DFT results

According to rev-vdW-DF2//r2SCAN+rVV10, the reaction O-H* + HfCl4 → O-HfCl3* + HCl at a full inhibitor layer of 1,2-ethanedithiol (bound by ethanedithiol + OH* → C2H5S2* + H2O; 3.3 per nm²) on a-HfO2 (6.7 OH/nm²) (surface cell area 1.19 nm²) (remark: not checked against measurements; one patch of a glass that a learned potential made) has an energy of the adsorbed products relative to the separated reactants of -0.84 eV.